DFT results

When the etch step (*Si)(*SiH)SiF2 + HF(g) + NH3(g) → (*SiH)SiF3 + *SiH + NH3(g) (HF breaking the Si-Si back bond, with NH3 as the proton's relay; once the site has reacted with 1 HF) on hydrogen-terminated silicon (110) with one Si-H bond per top-layer atom (1.25 nm² surface cell) is calculated with HSE06-D3(BJ)//r²SCAN+rVV10 (remark: r2SCAN+rVV10 missed its lab check on barriers), the activation barrier (from an intermediate) is 0.13 eV, the energy of the transition state with respect to the infinitely separated reactants is -0.78 eV, the reverse barrier from the adsorbed products is 1.24 eV and the overall activation energy (maximum energy rise from any state to any later state, desorption included) is 0.27 eV.
We ran RPBE//r²SCAN+rVV10 on the reaction O-Hf(NEt2)3* → O-HfH(NEt2)2* + EtN=CHMe (β-hydride elimination; following O-H* + Hf(NEt2)4 → O-Hf(NEt2)3* + HNEt2; the grafted Hf is bonded to one O and one OH of the surface) on α-cristobalite SiO2(101) with 4.9 single silanols per nm² (1.63 nm² cell) (remark: not checked against measurements) and found that its forward activation energy is 1.63 eV.
We ran r²SCAN+rVV10 on the reaction SiH2Cl2(g) → SiH2Cl* + Cl* (dissociative adsorption; SiH2Cl goes to the Ge atom and Cl to the Si atom) at the two atoms of one dimer (bare Si and bare Ge) on H-terminated Si₀.₅Ge₀.₅(001)-(2×1) apart from the reaction site, pseudomorphically strained to Si (−2.0%) (2.36 nm² surface cell) (remark: this method missed its lab check on barriers; a barrierless path may exist; one random arrangement of the alloy) and found that its activation barrier relative to the adsorbed state is 0.14 eV, its E_TS − E(separated reactants) is -0.26 eV, its activation energy of the reverse reaction is 1.83 eV and its overall activation energy, largest rise from any state to a later one is 0.14 eV.
When the reaction N-H* + Ir(acac)3 → N-Ir(acac)2* + Hacac (first ligand exchange) on β-Si₃N₄(0001) surface with 6.0 NH₂/nm² and 6.0 NH/nm² (1.50 nm² surface cell) is calculated with rev-vdW-DF2//r²SCAN+rVV10 (remark: r2SCAN+rVV10 missed its lab check on barriers), the activation barrier relative to the adsorbed state is 1.86 eV, the reverse barrier from an intermediate is 1.37 eV and the overall activation energy, largest rise from any state to a later one, with desorption included is 1.86 eV.